{"formula": "PdFe2", "sg": "P63/mmc", "xc": "PBEsol", "DOS within ~0.2 eV of EF [states/eV per atom]": 1.153, "spin polarization P close to the Fermi level [%]": -76.14, "highest spin moment of any atom [Bohr magnetons]": 2.861}
{"formula": "Sc2YInO6", "sg": "R3", "case": "+1% equibiaxial strain in (0001)", "xc": "r2SCAN", "ΔE vs. the undeformed cell [meV atom⁻¹]": 2.487, "half-trace of the in-plane stress tensor (compression negative) [GPa]": 3.388}